First-principles data

Q: What does DFT (r2SCAN) give for Hg1 Pb2 Se8 Sn4 Zn1 [No. 12] (remark: doubtful: the cell and its end members may not have kept one structure)?
A: The mixing energy relative to PbSn2HgSe4 and PbSn2ZnSe4 in the P2/m structure is 2.341 meV per atom.